{"compound": "α-cristobalite SiO2(101) with a single-silanol density of 4.9 nm⁻²", "system": "band of the Si-O stretch of OH bonded to Si (mixed with the bend of OH bonded to Si; one mode per cell) at the reacting site after the step O-HfCl3* + H2O → O-HfCl2(OH)* + HCl (earlier: HfCl4 binds at O-H and loses Cl as HCl), cell covering 1.6 square nanometres", "method": "rev-vdW-DF2", "remark": "the product may have lower forms", "average length of the stretching bonds [Å]": 1.628}
{"compound": "H/Si(100)-(2×1) at 1 ML coverage (one H on each dimerized Si)", "system": "band of the Mo-Cl stretch of Cl bonded to Mo (mixed with the skeletal bend at Mo bonded to Cl, two O and Si; one mode per cell) at the reacting site after the step Si-H* + MoO2Cl2 → Si-MoO2Cl* + HCl, cell covering 1.2 square nanometres", "method": "r2SCAN+rVV10", "remark": "the product may have lower forms", "average length of the stretching bonds [Å]": 2.259, "Cartesian harmonic force constant k coupling the two atoms along their bond [eV/Å²]": 16.0, "assigned motion's contribution to the vibrational band [%]": 77}